Calculated properties

r²SCAN run on tetragonal Ni1 Ru1 Si2 Y1 (I-4m2, tetragonal) finished: ρλ figure of merit along the worst transport axis = 17.0 ×10⁻¹⁶ Ω m²
r²SCAN run on tetragonal Ga2 Hf2 Ta1 (P4/mbm, tetragonal) finished: ρλ figure of merit along the worst transport axis = 18.5 ×10⁻¹⁶ Ω m²
r²SCAN+rVV10 run on orthorhombic Pr1 Se3 Yb1 (Cmcm, orthorhombic) finished: ρλ figure of merit along the worst transport axis = 385 ×10⁻¹⁶ Ω m²
r²SCAN run on orthorhombic Au4 Cu3 Mg1 (Pmma, orthorhombic) finished: ρλ figure of merit along the worst transport axis = 11.4 ×10⁻¹⁶ Ω m²
r²SCAN run on monoclinic Ag3 Au3 Sn2 (C2/m, monoclinic) finished: ρλ figure of merit along the worst transport axis = 12.8 ×10⁻¹⁶ Ω m²
r²SCAN run on V5WAl2 (P-4m2) finished: ρλ figure of merit along the worst transport axis = 16.2 ×10⁻¹⁶ Ω m²
r²SCAN run on orthorhombic C1 O1 Sc4 (Imma, orthorhombic) finished: ρλ figure of merit along the worst transport axis = 18.6 ×10⁻¹⁶ Ω m²
r²SCAN run on tetragonal Mg1 Pd5 Si1 (P4/mmm, tetragonal) finished: ρλ figure of merit along the worst transport axis = 16.2 ×10⁻¹⁶ Ω m²
r²SCAN run on orthorhombic Bi1 Hf5 (Cmmm, orthorhombic) finished: ρλ figure of merit along the worst transport axis = 21.3 ×10⁻¹⁶ Ω m²
r²SCAN run on orthorhombic Ba2 Ca1 Zn3 (Cmmm, orthorhombic) finished: ρλ figure of merit along the worst transport axis = 26.4 ×10⁻¹⁶ Ω m²
r²SCAN run on rhombohedral Co1 Ir1 Pt2 (R3m, rhombohedral) finished: ρλ figure of merit along the worst transport axis = 23.2 ×10⁻¹⁶ Ω m²
r²SCAN run on monoclinic Ag3 Br2 F6 Sn1 (C2/m, monoclinic) finished: ρλ figure of merit along the worst transport axis = 107 ×10⁻¹⁶ Ω m², spin polarization of the current = -53 %
r²SCAN run on orthorhombic Co6 Zn5 Zr1 (Cmmm, orthorhombic) finished: ρλ figure of merit along the worst transport axis = 25.9 ×10⁻¹⁶ Ω m²
r²SCAN run on orthorhombic Ba1 Pd2 Zn5 (Immm, orthorhombic) finished: ρλ figure of merit along the worst transport axis = 18.3 ×10⁻¹⁶ Ω m²
r²SCAN run on tetragonal Au1 Rh2 V2 (P4/mbm, tetragonal) finished: ρλ figure of merit along the worst transport axis = 28.1 ×10⁻¹⁶ Ω m²
r²SCAN run on orthorhombic Ca3 Mg1 Pd3 (Cmcm, orthorhombic) finished: ρλ figure of merit along the worst transport axis = 22.9 ×10⁻¹⁶ Ω m²
r²SCAN run on orthorhombic Al1 Cu6 Si1 (Pmm2, orthorhombic) finished: ρλ figure of merit along the worst transport axis = 10.9 ×10⁻¹⁶ Ω m²
r²SCAN run on orthorhombic Cu14 Pt1 Zn1 (Amm2, orthorhombic) finished: ρλ figure of merit along the worst transport axis = 14.2 ×10⁻¹⁶ Ω m²
r²SCAN run on monoclinic Ga5 La4 Ni2 (P2/m, monoclinic) finished: ρλ figure of merit along the worst transport axis = 24.1 ×10⁻¹⁶ Ω m²
r²SCAN run on Mn4FeC2 (C2) finished: ρλ figure of merit along the worst transport axis = 33.4 ×10⁻¹⁶ Ω m², spin polarization of the current = -1 %
r²SCAN run on orthorhombic Mo6 Nb5 Ti1 (Immm, orthorhombic) finished: ρλ figure of merit along the worst transport axis = 8.40 ×10⁻¹⁶ Ω m²
r²SCAN run on Hf3Pd4P4 (Pm) finished: ρλ figure of merit along the worst transport axis = 227 ×10⁻¹⁶ Ω m²
r²SCAN run on orthorhombic Ag2 Au4 Sn1 (Cmmm, orthorhombic) finished: ρλ figure of merit along the worst transport axis = 13.1 ×10⁻¹⁶ Ω m²
r²SCAN run on orthorhombic B4 Fe2 Ti1 (Immm, orthorhombic) finished: ρλ figure of merit along the worst transport axis = 15.1 ×10⁻¹⁶ Ω m², spin polarization of the current = -3 %
r²SCAN+rVV10 run on Ba3CaY3Te8 (R-3m) finished: ρλ figure of merit along the worst transport axis = 58.9 ×10⁻¹⁶ Ω m²
r²SCAN run on tetragonal La2 Mg3 (P4/mmm, tetragonal) finished: ρλ figure of merit along the worst transport axis = 34.7 ×10⁻¹⁶ Ω m², spin polarization of the current = 3 %
r²SCAN run on orthorhombic As4 Cu1 Pd1 Sr2 (Amm2, orthorhombic) finished: ρλ figure of merit along the worst transport axis = 58.1 ×10⁻¹⁶ Ω m²
r²SCAN run on hexagonal Gd3 In3 Pt2 (P-62m, hexagonal) finished: ρλ figure of merit along the worst transport axis = 37.8 ×10⁻¹⁶ Ω m²
r²SCAN run on rhombohedral N1 S4 Se3 Y8 (R-3m, rhombohedral) finished: ρλ figure of merit along the worst transport axis = 27.1 ×10⁻¹⁶ Ω m²
r²SCAN run on rhombohedral Al2 Cu4 Zn1 Zr1 (R-3m, rhombohedral) finished: ρλ figure of merit along the worst transport axis = 14.6 ×10⁻¹⁶ Ω m²
r²SCAN run on orthorhombic Au2 Ca6 In1 (Immm, orthorhombic) finished: ρλ figure of merit along the worst transport axis = 51.0 ×10⁻¹⁶ Ω m², spin polarization of the current = 2 %
r²SCAN run on orthorhombic Sc5 Y3 (Pmm2, orthorhombic) finished: ρλ figure of merit along the worst transport axis = 39.5 ×10⁻¹⁶ Ω m², spin polarization of the current = -6 %